crystal; space group; system; functional; surface energy γ [J/m^2]
Fe3Co2Ni2(11-20) surface; #160; 6.2 Å film; r²SCAN; 2.31